[r2SCAN] α-FeF₃: density = 3.65 g/cc, energy relative to the most stable decomposition products = -258 meV atom⁻¹, cohesion energy = 4.45 eV/atom; vs measured: density 3.52 g/cm³ (293 K), cohesive energy 4.25 eV per atom (heats of formation)
[PBE] LuSbO₃ (space group R-3): density = 5.49 g/cc, cohesion energy = 5.61 eV/atom